Relaxed structures from a DFT study of the etch step (*O)3Si(OH) + HCl(g) → (*O)3SiCl + H2O(g) (HCl replacing OH) on amorphous SiO2 with 2.1 OSiMe3 and 2.1 OH per nm²

They can include metastable forms, forms that only their symmetry keeps from distorting, and reference structures, such as a clean host or a free molecule. Many lattices were held, and may come from another functional. Learned potentials proposed many of the starting structures, and made any amorphous part.

A slab (9 C, 1 Cl, 37 H, 60 O and 32 Si atoms), relaxed in r2SCAN+rVV10 with the first 34 atoms held:
139
Lattice="12.0481 0 0 -0.1842 12.0409 0 0 0 27.5" pbc="T T F"
H 6.495 8.504 6
H 1.397 2.37 6.221
H 5.891 4.253 6.189
H 11.44 11.547 6.235
O 0.269 11.591 6.618
O 0.771 2.226 6.933
O 8.161 3.645 7.092
H 10.633 4.226 7.212
Si 6.606 3.958 7.436
Si 6.571 8.685 7.449
Si 0.771 0.764 7.654
O 7.192 10.182 7.743
H 2.94 4.14 7.884
Si 9.444 3.98 8.027
O 5.941 2.668 8.148
O 7.549 7.546 8.092
O 5.076 8.57 8.086
O 2.237 0.405 8.21
O 6.488 5.182 8.481
O 9.145 0.083 8.704
O 11.695 0.874 8.784
O 9.067 5.368 8.81
O 3.884 10.753 8.875
O 9.703 2.679 8.951
Si 7.654 6.183 8.968
Si 7.948 10.878 9
Si 3.326 0.06 9.347
Si 10.2 1.178 9.301
Si 4.285 9.267 9.312
O 8.806 9.659 9.647
O 2.968 8.441 9.835
O 6.863 11.426 10.101
O 5.329 9.28 10.562
O 2.308 11.819 10.685
Si 3.016 4.296 9.33
O 3.018 5.893 9.451
O 4.474 1.161 9.661
Si 5.364 2.515 9.667
O 4.386 3.747 9.992
O 1.807 3.594 10.155
O 7.314 6.443 10.527
Si 2.851 7.016 10.569
O 6.536 2.613 10.799
O 10.337 1.09 10.907
Si 9.2 9.48 11.215
O 1.407 6.776 11.269
O 10.673 10.036 11.496
O 11.742 3.255 11.56
O 4.142 7.021 11.57
Si 1.31 3.314 11.676
O 9.011 7.968 11.717
Si 7.103 11.486 11.698
O 9.046 3.172 11.764
Si 10.456 2.356 11.93
Si 4.968 8.392 11.908
Si 7.612 2.441 12.002
Si 7.669 7.081 11.961
Si 2.009 0.292 12.14
O 7.934 0.857 12.087
O 8.17 10.356 12.11
O 1.984 1.925 12.222
O 0.318 11.837 12.38
O 6.413 7.988 12.507
O 1.708 4.577 12.645
Si 1.17 6.12 12.745
O 5.839 11.272 12.685
O 3.968 9.242 12.848
Si 11.399 10.63 12.814
O 7.968 6.003 13.109
O 11.71 6.132 13.342
O 2.761 11.616 13.263
O 10.701 1.844 13.432
O 0.222 9.381 13.357
O 7.122 2.802 13.505
O 1.948 7.2 13.696
Si 3.36 10.264 13.945
O 10.311 11.272 13.863
Si 1.144 8.476 14.344
H 7.978 10.334 14.346
Si 5.927 11.27 14.326
Si 10.29 0.735 14.529
H 4.335 3.32 14.65
Si 8.308 6.252 14.697
O 6.194 0.738 14.844
Si 7.337 1.877 14.844
H 5.209 4.851 14.815
O 9.718 7.068 14.777
O 7.148 10.307 14.847
O 8.743 1.068 14.915
Si 11.239 6.547 14.871
O 2.276 9.497 14.878
O 4.568 10.67 14.929
H 6.935 7.997 15.113
C 4.632 4.098 15.361
O 8.584 4.875 15.45
O 7.129 7.102 15.416
O 0.118 7.806 15.393
H 7.928 4.219 15.744
H 3.718 4.583 15.716
O 11.206 0.844 15.831
O 11.472 5.318 15.858
O 7.067 2.816 16.128
H 10.976 9.791 16.154
H 1.672 11.442 16.369
H 7.275 10.701 16.712
Si 5.611 3.397 16.781
H 4.46 1.206 16.912
H 0.895 2.969 16.871
C 10.733 10.31 17.082
H 9.644 10.342 17.182
C 1.265 11.969 17.236
Si 11.457 12.017 17.192
H 1.878 0.932 17.254
H 1.969 4.319 17.256
H 9.78 3.349 17.531
Si 11.653 4.974 17.473
H 6.596 5.555 17.506
C 4.727 1.999 17.615
C 1.05 3.806 17.557
H 11.114 9.693 17.904
Cl 7.084 11.187 17.898
C 6.109 4.707 17.995
H 0.865 7.047 18.03
H 3.804 2.368 18.073
C 10.082 4.221 18.116
H 9.27 4.951 18.064
H 1.618 11.442 18.129
H 11.181 7.255 18.304
H 5.34 1.552 18.402
C -0.036 6.549 18.399
H 5.225 5.09 18.515
H 9.87 0.969 18.598
H 1.207 3.404 18.562
C 10.952 0.833 18.687
H 6.79 4.302 18.749
H 11.408 1.811 18.852
H 10.197 3.911 19.159
H 0.101 6.343 19.465
H 11.137 0.222 19.577

A slab (9 C, 1 Cl, 35 H, 59 O and 32 Si atoms), relaxed in r2SCAN+rVV10 with the first 34 atoms held:
136
Lattice="12.0481 0 0 -0.1842 12.0409 0 0 0 27.5" pbc="T T F"
H 6.495 8.504 6
H 1.397 2.37 6.221
H 5.891 4.253 6.189
H 11.44 11.547 6.235
O 0.269 11.591 6.618
O 0.771 2.226 6.933
O 8.161 3.645 7.092
H 10.633 4.226 7.212
Si 6.606 3.958 7.436
Si 6.571 8.685 7.449
Si 0.771 0.764 7.654
O 7.192 10.182 7.743
H 2.94 4.14 7.884
Si 9.444 3.98 8.027
O 5.941 2.668 8.148
O 7.549 7.546 8.092
O 5.076 8.57 8.086
O 2.237 0.405 8.21
O 6.488 5.182 8.481
O 9.145 0.083 8.704
O 11.695 0.874 8.784
O 9.067 5.368 8.81
O 3.884 10.753 8.875
O 9.703 2.679 8.951
Si 7.654 6.183 8.968
Si 7.948 10.878 9
Si 3.326 0.06 9.347
Si 10.2 1.178 9.301
Si 4.285 9.267 9.312
O 8.806 9.659 9.647
O 2.968 8.441 9.835
O 6.863 11.426 10.101
O 5.329 9.28 10.562
O 2.308 11.819 10.685
Si 3.012 4.297 9.33
O 3.015 5.893 9.459
O 4.473 1.161 9.663
Si 5.362 2.515 9.665
O 4.38 3.745 9.992
O 1.799 3.6 10.153
O 7.307 6.452 10.521
Si 2.849 7.019 10.573
O 6.535 2.62 10.794
O 10.329 1.095 10.908
Si 9.208 9.475 11.21
O 1.405 6.787 11.277
O 10.685 10.029 11.477
O 11.733 3.261 11.557
O 4.136 7.026 11.578
Si 1.301 3.319 11.672
O 9.02 7.961 11.714
Si 7.115 11.471 11.707
O 9.036 3.167 11.79
Si 10.452 2.356 11.936
Si 4.972 8.392 11.911
Si 7.597 2.438 12.004
Si 7.677 7.081 11.956
Si 1.999 0.301 12.129
O 7.916 0.855 12.09
O 8.187 10.353 12.091
O 1.982 1.934 12.218
O 0.308 11.85 12.346
O 6.412 7.969 12.517
O 1.701 4.579 12.645
Si 1.163 6.121 12.745
O 5.873 11.231 12.731
Si 11.404 10.636 12.79
O 3.977 9.245 12.859
O 7.988 5.97 13.069
O 11.698 6.136 13.335
O 0.249 9.393 13.318
O 2.738 11.618 13.257
O 10.724 1.843 13.434
O 7.071 2.791 13.499
O 1.932 7.192 13.715
Si 3.337 10.269 13.937
O 10.346 11.278 13.856
Si 1.127 8.484 14.333
Si 5.91 11.264 14.369
Si 10.29 0.728 14.517
H 4.294 3.249 14.716
Si 8.355 6.06 14.658
Si 7.338 1.883 14.835
O 9.697 6.974 14.814
O 6.205 0.73 14.878
O 8.749 1.098 14.892
H 5.154 4.791 14.87
Si 11.247 6.538 14.871
O 2.265 9.493 14.877
O 4.52 10.705 14.939
Cl 7.388 10.089 15.125
O 8.735 4.62 15.241
H 6.806 7.575 15.243
C 4.595 4.03 15.423
O 0.07 7.845 15.372
O 7.123 6.702 15.497
H 8.092 4.093 15.749
O 11.174 0.836 15.847
H 3.68 4.5 15.797
O 11.574 5.326 15.856
O 7.074 2.795 16.144
H 10.711 9.779 16.216
H 1.541 11.266 16.391
Si 5.614 3.335 16.815
H 4.48 1.131 16.909
H 0.894 2.916 16.931
C 10.507 10.338 17.132
H 9.423 10.464 17.216
Si 11.364 11.988 17.206
H 1.832 0.762 17.259
H 2.008 4.235 17.309
C 1.164 11.822 17.253
H 9.808 3.405 17.527
Si 11.717 4.983 17.472
C 4.771 1.896 17.633
C 1.066 3.762 17.603
H 6.595 5.471 17.58
H 9.311 5.037 17.986
H 0.992 7.014 18.024
H 10.833 9.718 17.974
H 3.863 2.236 18.143
C 10.106 4.293 18.091
C 6.102 4.621 18.059
H 1.489 11.287 18.152
H 11.314 7.288 18.268
H 5.417 1.428 18.381
C 0.069 6.554 18.389
H 9.857 1.045 18.649
H 1.189 3.378 18.619
H 5.219 5.001 18.581
C 10.935 0.861 18.705
H 11.432 1.823 18.835
H 6.779 4.201 18.809
H 10.175 4.019 19.148
H 0.184 6.359 19.46
H 11.123 0.262 19.602

A slab (9 C, 1 Cl, 35 H, 59 O and 32 Si atoms), relaxed in r2SCAN+rVV10 with the first 34 atoms held:
136
Lattice="12.0481 0 0 -0.1842 12.0409 0 0 0 27.5" pbc="T T F"
H 6.495 8.504 6
H 1.397 2.37 6.221
H 5.891 4.253 6.189
H 11.44 11.547 6.235
O 0.269 11.591 6.618
O 0.771 2.226 6.933
O 8.161 3.645 7.092
H 10.633 4.226 7.212
Si 6.606 3.958 7.436
Si 6.571 8.685 7.449
Si 0.771 0.764 7.654
O 7.192 10.182 7.743
H 2.94 4.14 7.884
Si 9.444 3.98 8.027
O 5.941 2.668 8.148
O 7.549 7.546 8.092
O 5.076 8.57 8.086
O 2.237 0.405 8.21
O 6.488 5.182 8.481
O 9.145 0.083 8.704
O 11.695 0.874 8.784
O 9.067 5.368 8.81
O 3.884 10.753 8.875
O 9.703 2.679 8.951
Si 7.654 6.183 8.968
Si 7.948 10.878 9
Si 3.326 0.06 9.347
Si 10.2 1.178 9.301
Si 4.285 9.267 9.312
O 8.806 9.659 9.647
O 2.968 8.441 9.835
O 6.863 11.426 10.101
O 5.329 9.28 10.562
O 2.308 11.819 10.685
Si 3.012 4.297 9.33
O 3.022 5.894 9.456
O 4.475 1.16 9.663
Si 5.363 2.515 9.666
O 4.378 3.742 9.993
O 1.797 3.607 10.155
O 7.308 6.45 10.523
Si 2.853 7.019 10.571
O 6.534 2.621 10.798
O 10.327 1.093 10.908
Si 9.208 9.472 11.209
O 1.409 6.787 11.273
O 10.687 10.023 11.465
O 11.73 3.259 11.56
O 4.138 7.026 11.579
Si 1.298 3.321 11.674
O 9.019 7.96 11.715
Si 7.115 11.47 11.707
O 9.037 3.165 11.796
Si 10.452 2.351 11.939
Si 4.972 8.393 11.912
Si 7.597 2.436 12.008
Si 7.676 7.078 11.959
Si 1.997 0.304 12.127
O 7.917 0.854 12.089
O 8.187 10.352 12.09
O 1.981 1.936 12.216
O 0.305 11.854 12.337
O 6.411 7.968 12.518
O 1.692 4.582 12.648
Si 1.159 6.126 12.74
O 5.873 11.236 12.733
Si 11.411 10.63 12.775
O 3.976 9.248 12.86
O 7.985 5.968 13.074
O 11.69 6.162 13.314
O 0.269 9.393 13.292
O 2.735 11.621 13.256
O 10.727 1.83 13.434
O 7.074 2.785 13.507
O 1.932 7.19 13.716
O 10.348 11.259 13.843
Si 3.335 10.273 13.936
Si 1.13 8.489 14.325
Si 5.907 11.265 14.371
Si 10.292 0.705 14.508
Si 8.362 6.055 14.661
Si 7.347 1.872 14.839
O 9.696 6.978 14.813
O 6.205 0.728 14.89
O 8.751 1.073 14.883
H 4.22 3.387 14.905
Si 11.249 6.553 14.855
O 2.264 9.497 14.878
O 4.515 10.71 14.94
H 5.257 4.823 14.969
Cl 7.377 10.078 15.12
O 8.762 4.617 15.24
H 6.791 7.547 15.246
O 0.06 7.866 15.361
O 7.129 6.685 15.51
C 4.661 4.133 15.574
H 8.125 4.077 15.742
O 11.178 0.797 15.838
O 11.602 5.336 15.822
H 3.842 4.714 16.01
O 7.117 2.783 16.154
H 10.651 9.747 16.263
H 1.468 11.165 16.522
H 0.641 2.718 16.747
H 4.511 1.176 16.949
Si 5.704 3.348 16.898
H 1.979 3.856 16.924
C 10.41 10.33 17.155
H 9.325 10.467 17.186
Si 11.287 11.969 17.23
H 1.784 0.668 17.374
C 1.032 3.53 17.366
Si 11.867 4.937 17.407
C 1.078 11.748 17.361
H 9.798 3.605 17.645
C 4.841 1.907 17.691
H 6.77 5.429 17.689
H 1.474 6.735 17.831
H 10.688 9.728 18.027
H 9.531 5.29 18.1
H 3.956 2.252 18.236
C 10.239 4.458 18.167
C 6.282 4.573 18.163
C 0.539 6.408 18.295
H 11.898 7.258 18.278
H 1.34 11.211 18.278
H 5.494 1.395 18.405
H 1.245 3.134 18.364
H 9.732 1.104 18.535
C 10.798 0.895 18.67
H 5.433 4.953 18.74
H 11.311 1.848 18.805
H 6.986 4.115 18.864
H 10.349 4.193 19.223
H 0.748 6.165 19.342
H 10.909 0.318 19.594

A slab (9 C, 1 Cl, 35 H, 59 O and 32 Si atoms), relaxed in r2SCAN+rVV10 with the first 34 atoms held:
136
Lattice="12.0481 0 0 -0.1842 12.0409 0 0 0 27.5" pbc="T T F"
H 6.495 8.504 6
H 1.397 2.37 6.221
H 5.891 4.253 6.189
H 11.44 11.547 6.236
O 0.269 11.59 6.618
O 0.771 2.226 6.933
O 8.161 3.645 7.092
H 10.634 4.226 7.212
Si 6.606 3.958 7.436
Si 6.571 8.685 7.449
Si 0.771 0.764 7.654
O 7.192 10.182 7.744
H 2.94 4.14 7.884
Si 9.444 3.98 8.027
O 5.941 2.668 8.148
O 7.549 7.546 8.092
O 5.076 8.57 8.086
O 2.237 0.405 8.21
O 6.488 5.182 8.481
O 9.145 0.083 8.704
O 11.695 0.874 8.784
O 9.067 5.368 8.81
O 3.884 10.753 8.875
O 9.703 2.679 8.951
Si 7.654 6.183 8.968
Si 7.948 10.878 9
Si 3.326 0.06 9.346
Si 10.2 1.178 9.301
Si 4.285 9.267 9.312
O 8.806 9.659 9.647
O 2.968 8.441 9.835
O 6.863 11.426 10.101
O 5.329 9.28 10.562
O 2.308 11.819 10.685
Si 3.012 4.297 9.33
O 3.02 5.894 9.457
O 4.475 1.16 9.662
Si 5.363 2.515 9.667
O 4.378 3.742 9.993
O 1.796 3.606 10.155
O 7.308 6.45 10.522
Si 2.853 7.019 10.572
O 6.534 2.621 10.8
O 10.329 1.093 10.908
Si 9.208 9.471 11.209
O 1.41 6.788 11.275
O 10.688 10.021 11.462
O 11.73 3.257 11.562
O 4.138 7.026 11.579
Si 1.298 3.321 11.675
O 9.02 7.959 11.715
Si 7.115 11.469 11.707
O 9.039 3.162 11.801
Si 10.453 2.347 11.943
Si 4.973 8.393 11.912
Si 7.598 2.434 12.01
Si 7.677 7.078 11.959
Si 1.997 0.304 12.127
O 7.92 0.852 12.086
O 8.185 10.349 12.09
O 1.981 1.936 12.217
O 0.305 11.853 12.334
O 6.412 7.967 12.518
O 1.691 4.581 12.649
Si 1.16 6.126 12.742
O 5.873 11.24 12.734
Si 11.414 10.627 12.771
O 3.978 9.247 12.862
O 7.986 5.968 13.074
O 11.69 6.163 13.313
O 0.276 9.391 13.284
O 2.734 11.62 13.255
O 10.732 1.823 13.437
O 7.077 2.779 13.51
O 1.933 7.187 13.722
O 10.35 11.25 13.841
Si 3.335 10.273 13.937
Si 1.132 8.489 14.324
Si 5.907 11.265 14.373
Si 10.297 0.696 14.509
Si 8.364 6.053 14.661
Si 7.354 1.865 14.841
O 9.695 6.981 14.815
O 6.209 0.725 14.898
O 8.755 1.062 14.88
Si 11.248 6.557 14.855
O 2.264 9.497 14.878
O 4.513 10.713 14.94
H 4.218 3.389 14.969
H 5.242 4.836 15.041
Cl 7.373 10.069 15.117
O 8.77 4.616 15.237
H 6.784 7.536 15.246
O 0.057 7.872 15.358
O 7.129 6.677 15.512
C 4.665 4.127 15.643
H 8.137 4.071 15.738
O 11.183 0.778 15.841
O 11.604 5.342 15.823
H 3.849 4.691 16.107
O 7.136 2.776 16.157
H 10.654 9.728 16.281
H 1.452 11.105 16.615
H 0.568 2.696 16.753
Si 5.74 3.333 16.935
H 1.946 3.79 16.884
H 4.558 1.156 16.995
C 10.385 10.319 17.16
H 9.299 10.454 17.157
Si 11.261 11.957 17.244
H 1.762 0.645 17.398
C 1.001 3.501 17.353
Si 11.884 4.948 17.406
C 1.049 11.729 17.418
C 4.898 1.885 17.737
H 9.783 3.679 17.69
H 6.812 5.421 17.695
H 1.561 6.688 17.788
H 10.636 9.724 18.045
H 9.569 5.374 18.134
C 10.256 4.524 18.198
C 6.35 4.559 18.185
H -0.037 7.279 18.246
H 4.02 2.223 18.299
H 1.225 3.109 18.35
C 0.619 6.403 18.267
H 5.563 1.371 18.438
H 1.29 11.235 18.365
H 9.676 1.1 18.496
C 10.739 0.893 18.662
H 11.245 1.849 18.805
H 5.52 4.93 18.795
H 7.085 4.107 18.858
H 10.374 4.266 19.255
H 0.832 6.167 19.314
H 10.825 0.323 19.593

A slab (9 C, 1 Cl, 35 H, 59 O and 32 Si atoms), relaxed in r2SCAN+rVV10 with the first 34 atoms held:
136
Lattice="12.0481 0 0 -0.1842 12.0409 0 0 0 27.5" pbc="T T F"
H 6.495 8.504 6
H 1.397 2.37 6.221
H 5.891 4.253 6.189
H 11.44 11.547 6.235
O 0.269 11.591 6.618
O 0.771 2.226 6.933
O 8.161 3.645 7.092
H 10.633 4.226 7.212
Si 6.606 3.958 7.436
Si 6.571 8.685 7.449
Si 0.771 0.764 7.654
O 7.192 10.182 7.743
H 2.94 4.14 7.884
Si 9.444 3.98 8.027
O 5.941 2.668 8.148
O 7.549 7.546 8.092
O 5.076 8.57 8.086
O 2.237 0.405 8.21
O 6.488 5.182 8.481
O 9.145 0.083 8.704
O 11.695 0.874 8.784
O 9.067 5.368 8.81
O 3.884 10.753 8.875
O 9.703 2.679 8.951
Si 7.654 6.183 8.968
Si 7.948 10.878 9
Si 3.326 0.06 9.347
Si 10.2 1.178 9.301
Si 4.285 9.267 9.312
O 8.806 9.659 9.647
O 2.968 8.441 9.835
O 6.863 11.426 10.101
O 5.329 9.28 10.562
O 2.308 11.819 10.685
Si 3.011 4.298 9.328
O 3.012 5.895 9.455
O 4.471 1.163 9.662
Si 5.36 2.517 9.663
O 4.38 3.748 9.99
O 1.801 3.596 10.15
O 7.308 6.452 10.521
Si 2.847 7.019 10.572
O 6.534 2.623 10.787
O 10.327 1.098 10.908
Si 9.206 9.481 11.214
O 1.401 6.781 11.273
O 11.734 3.264 11.549
O 10.676 10.044 11.499
O 4.134 7.024 11.576
Si 1.302 3.317 11.67
O 9.021 7.965 11.712
Si 7.112 11.476 11.708
O 9.031 3.175 11.778
Si 10.448 2.366 11.928
Si 4.974 8.389 11.91
Si 7.594 2.445 11.999
Si 7.68 7.08 11.955
Si 2 0.299 12.13
O 7.913 0.862 12.086
O 8.181 10.356 12.094
O 1.983 1.932 12.218
O 0.308 11.855 12.355
O 6.413 7.965 12.516
O 1.704 4.577 12.641
Si 1.162 6.117 12.743
O 5.872 11.239 12.734
Si 11.397 10.651 12.813
O 3.984 9.24 12.864
O 7.995 5.969 13.066
O 11.702 6.118 13.346
O 0.233 9.404 13.347
O 2.74 11.608 13.254
O 10.713 1.865 13.429
O 7.06 2.807 13.488
O 1.93 7.198 13.702
Si 3.342 10.262 13.941
O 10.355 11.309 13.888
Si 1.127 8.482 14.337
Si 5.908 11.279 14.372
Si 10.275 0.766 14.527
Si 8.352 6.074 14.657
Si 7.317 1.904 14.83
H 4.261 3.054 14.762
O 9.7 6.978 14.812
O 6.185 0.749 14.872
O 8.727 1.119 14.88
H 4.939 4.684 14.908
Si 11.247 6.529 14.878
O 2.272 9.483 14.879
O 4.522 10.705 14.941
Cl 7.394 10.122 15.142
H 6.797 7.598 15.204
O 8.72 4.638 15.259
O 0.082 7.826 15.378
C 4.476 3.864 15.467
O 7.117 6.732 15.479
H 8.065 4.11 15.752
H 1.608 11.799 15.763
O 11.128 0.928 15.869
H 3.517 4.222 15.852
O 11.553 5.321 15.879
O 7.05 2.816 16.137
H 10.942 9.862 16.196
C 1.585 0.044 16.797
Si 5.584 3.288 16.844
H 2.005 1.042 16.95
Si 11.8 0.053 17.112
H 4.614 1.014 17.056
C 10.851 10.401 17.141
H 1.246 3.273 17.181
H 10.005 3.176 17.411
H 9.783 10.477 17.375
H 1.941 11.39 17.447
Si 11.616 5.057 17.517
H 6.457 5.505 17.507
H 2.014 4.814 17.585
C 4.869 1.826 17.74
C 1.17 4.158 17.82
H 9.225 4.678 17.92
H 11.313 9.781 17.916
C 10.128 4.071 18.027
C 6.022 4.647 18.026
H 0.437 7.301 18.134
H 10.719 7.276 18.156
H 3.954 2.12 18.266
C 11.615 6.696 18.403
H 5.568 1.438 18.487
H 5.127 4.995 18.552
C 11.426 0.896 18.727
H 11.858 1.896 18.78
H 6.734 4.296 18.78
H 10.349 0.982 18.897
H 1.276 3.84 18.862
H 10.203 3.759 19.074
H 11.847 0.305 19.548
H 11.623 6.548 19.488
